AlPSe₄ (I4̄)
functional: SCAN
volume per atom: 26.5 Å^3/atom

SnZnS2 (P-4m2)
functional: RPBE
volume per atom: 27.5 Å^3/atom